- O diffusion along the (10-11)[1-210] symmetric tilt grain boundary in hcp Ti: GGA-PBEsol (remark: the same calculation in r2SCAN missed its lab check) Q ∥ [1$\bar{2}$10] (incl. any defect formation) 1.89 eV, Q ∥ [10$\bar{1}$$\bar{2}$] (incl. any defect formation) 2.08 eV, activation energy in the easiest direction minus the bulk value -0.31 eV, ΔQ + E$_{seg}$ for the direction of lowest activation energy, with ΔQ = Q$_{gb}$ − Q$_{bulk}$ -0.36 eV
- diffusion of La along the Σ11 (113)[1$\bar{1}$0] symmetric tilt GB in fcc Rh: r2SCAN meta-GGA (remark: this method missed its lab check) Q ∥ [1$\bar{1}$0] (incl. any defect formation) 3.14 eV, Q ∥ [33$\bar{2}$] (incl. any defect formation) 3.55 eV, activation energy in the easiest direction minus the bulk value 0.44 eV, ΔQ + E$_{seg}$ for the direction of lowest activation energy, with ΔQ = Q$_{gb}$ − Q$_{bulk}$ -1.31 eV
- Al diffusion along the Σ3 (110) twist grain boundary in bcc Mo: GGA-PBEsol (remark: the same calculation in r2SCAN missed its lab check) Q ∥ [1$\bar{1}$2] (incl. any defect formation) 3.68 eV, Q ∥ [1$\bar{1}$$\bar{1}$] (incl. any defect formation) 3.48 eV, activation energy in the easiest direction minus the bulk value -0.79 eV, ΔQ + E$_{seg}$ for the direction of lowest activation energy, with ΔQ = Q$_{gb}$ − Q$_{bulk}$ -0.74 eV
- diffusion of Zn along the coincidence interface between Ir(111) and Ti-terminated TiN(111), commensurate 16:13 interface supercell, rotated 13.9°, TiN strained 0.8%/0.8%: r2SCAN meta-GGA (remark: this method missed its lab check; an idealized interface; metastable, as the host can rebuild around the defect) Q ∥ [$\bar{1}$01] (incl. any defect formation) 3.81 eV, Q ∥ [1$\bar{2}$1] (incl. any defect formation) 3.81 eV, activation energy in the easiest direction minus the bulk value -0.30 eV, ΔQ + E$_{seg}$ for the direction of lowest activation energy, with ΔQ = Q$_{gb}$ − Q$_{bulk}$ -0.50 eV
- diffusion of O along the Σ9 (114)[1$\bar{1}$0] symmetric tilt grain boundary of fcc Ir: RPBE (remark: the same calculation in r2SCAN missed its lab check) Q ∥ [1$\bar{1}$0] (incl. any defect formation) 0.67 eV, Q ∥ [22$\bar{1}$] (incl. any defect formation) 2.72 eV, activation energy in the easiest direction minus the bulk value -1.96 eV, ΔQ + E$_{seg}$ for the direction of lowest activation energy, with ΔQ = Q$_{gb}$ − Q$_{bulk}$ -3.33 eV
- P diffusion along the (11-24)[1-100] symmetric tilt grain boundary in hcp Ru: r2SCAN meta-GGA (remark: this method missed its lab check) Q ∥ [1$\bar{1}$00] (incl. any defect formation) 2.51 eV, Q ∥ [22$\bar{4}$$\bar{3}$] (incl. any defect formation) 2.26 eV, activation energy in the easiest direction minus the bulk value -1.36 eV, ΔQ + E$_{seg}$ for the direction of lowest activation energy, with ΔQ = Q$_{gb}$ − Q$_{bulk}$ -3.57 eV
- Mg diffusion along the coincidence-site-lattice interface between Mo(110) and Ti-terminated TiN(111), commensurate 14:13 interface supercell, rotated 0.8°, TiN strained 0.2%/-2.7%: RPBE (remark: the same calculation in r2SCAN missed its lab check; an idealized interface) Q ∥ [$\bar{1}$11] (incl. any defect formation) 3.74 eV, Q ∥ [1$\bar{1}$2] (incl. any defect formation) 3.74 eV, activation energy in the easiest direction minus the bulk value -0.12 eV, ΔQ + E$_{seg}$ for the direction of lowest activation energy, with ΔQ = Q$_{gb}$ − Q$_{bulk}$ -0.14 eV
- B diffusion along the Σ13 (510)[001] symmetric tilt grain boundary in bcc W: RPBE (remark: the same calculation in r2SCAN missed its lab check) Q ∥ [001] (incl. any defect formation) 2.90 eV, Q ∥ [1$\bar{5}$0] (incl. any defect formation) 4.11 eV, activation energy in the easiest direction minus the bulk value 1.33 eV, ΔQ + E$_{seg}$ for the direction of lowest activation energy, with ΔQ = Q$_{gb}$ − Q$_{bulk}$ -3.04 eV
- interfacial diffusion of Au at the Rh(111)/α-quartz SiO$_{2}$(0001) coincidence interface with O termination, commensurate 13:4 interface supercell, rotated 13.9°, SiO$_{2}$ strained -1.5%/-1.5%: GGA-PBEsol (remark: the same calculation in r2SCAN missed its lab check; an idealized interface) Q ∥ [$\bar{1}$01] (incl. any defect formation) 3.01 eV, Q ∥ [1$\bar{2}$1] (incl. any defect formation) 3.01 eV, activation energy in the easiest direction minus the bulk value -0.80 eV, ΔQ + E$_{seg}$ for the direction of lowest activation energy, with ΔQ = Q$_{gb}$ − Q$_{bulk}$ -1.66 eV
- hafnium interfacial diffusion at the coincidence-lattice interface of Cu(111) against Ta-terminated WC-type TaN(0001), commensurate 4:3 interface supercell, rotated 30°, TaN strained -0.6%/-0.6%: r2SCAN meta-GGA (remark: this method missed its lab check; an idealized interface; may depend on the cell's width) Q ∥ [$\bar{1}$01] (incl. any defect formation) 0.94 eV, Q ∥ [1$\bar{2}$1] (incl. any defect formation) 0.94 eV, activation energy in the easiest direction minus the bulk value -0.70 eV, ΔQ + E$_{seg}$ for the direction of lowest activation energy, with ΔQ = Q$_{gb}$ − Q$_{bulk}$ -0.86 eV
- Cl diffusion along the coincidence interface of Ir(111) with two sheets of graphene, graphene strained by -0.5% and -0.5% to fit a 13:16 surface-cell match at 13.9° rotation: r2SCAN+rVV10 (remark: the same calculation in r2SCAN missed its lab check; an idealized interface) Q ∥ [$\bar{1}$01] (incl. any defect formation) 0.65 eV, Q ∥ [1$\bar{2}$1] (incl. any defect formation) 0.65 eV, activation energy in the easiest direction minus the bulk value -2.65 eV, ΔQ + E$_{seg}$ for the direction of lowest activation energy, with ΔQ = Q$_{gb}$ − Q$_{bulk}$ -7.13 eV
- intergranular diffusion of Mg along the Σ5 (310)[001] symmetrical tilt boundary in fcc Cu: r2SCAN meta-GGA (remark: this method missed its lab check) Q ∥ [1$\bar{3}$0] (incl. any defect formation) 1.76 eV
- Si diffusion along the coincidence interface of Cu(111) with Ru(0001), heterointerface cell of 13:12 surface cells at 16.1°, Ru lattice strained to fit by -2.7% and -2.7%: GGA-PBEsol (remark: the same calculation in r2SCAN missed its lab check; an idealized interface) Q ∥ [$\bar{1}$01] (incl. any defect formation) 1.56 eV, Q ∥ [1$\bar{2}$1] (incl. any defect formation) 1.56 eV, activation energy in the easiest direction minus the bulk value -0.30 eV, ΔQ + E$_{seg}$ for the direction of lowest activation energy, with ΔQ = Q$_{gb}$ − Q$_{bulk}$ -0.79 eV
- diffusion of O along the Σ9 (221)[1$\bar{1}$0] symmetric tilt grain boundary of fcc Ag: GGA-PBEsol (remark: the same calculation in r2SCAN missed its lab check) Q ∥ [1$\bar{1}$0] (incl. any defect formation) 0.18 eV, Q ∥ [11$\bar{4}$] (incl. any defect formation) 1.13 eV, activation energy in the easiest direction minus the bulk value -0.29 eV, ΔQ + E$_{seg}$ for the direction of lowest activation energy, with ΔQ = Q$_{gb}$ − Q$_{bulk}$ -1.18 eV
- diffusion of Ni along the coincidence interface between Rh(111) and Ti-terminated TiN(111), commensurate 16:13 interface supercell, rotated 13.9°, TiN strained -0.4%/-0.4%: RPBE (remark: the same calculation in r2SCAN missed its lab check; an idealized interface; metastable, as the host can rebuild around the defect) Q ∥ [$\bar{1}$01] (incl. any defect formation) 2.98 eV, Q ∥ [1$\bar{2}$1] (incl. any defect formation) 2.98 eV, activation energy in the easiest direction minus the bulk value -0.21 eV, ΔQ + E$_{seg}$ for the direction of lowest activation energy, with ΔQ = Q$_{gb}$ − Q$_{bulk}$ -0.35 eV
- Si self-diffusion in bulk diamond-cubic Si, defect charge state 0: r2SCAN meta-GGA (remark: not checked against measurements; not relaxed in its magnetic state) diffusion activation energy Q, including any defect formation 4.35 eV